Calculated properties

Calculations on the reaction N2H4 → NHNH2* + H* (dissociative adsorption) on bare GaAs(110) (1.35 nm² cell) with r2SCAN+rVV10 yield a transition-state interatomic distance of the H–As bond made in the reaction of 1.64 angstrom, a transition-state interatomic distance of the N–Ga bond made in the reaction of 2.06 angstrom, a TS bond length of the H–N bond that is cleaved of 1.63 angstrom and a lower bound on the imaginary vibrational wavenumber of the transition state of 999 cm^-1.